Simulation summary

| crystal | system | method | remark | dissociation energy into adsorbed 3-atom and 3-atom clusters [eV] |
|---|---|---|---|---|
| a 6-atom W cluster on bare TiC(100) | lowest form found, unreacted with the surface | RPBE | the same calculation in r2SCAN+rVV10 missed its lab check; rests on an intact structure that is metastable against reacting with the surface | 3.51 |
| a 6-atom Ru cluster on α-cristobalite SiO2(101) with 4.9 NH2 per nm² | lowest form found, unreacted with the surface | PBEsol | the same calculation in r2SCAN+rVV10 missed its lab check; may include a change of the surface itself; rests on an intact structure that is metastable against reacting with the surface; the surface is metastable, as it has a lower form | 6.89 |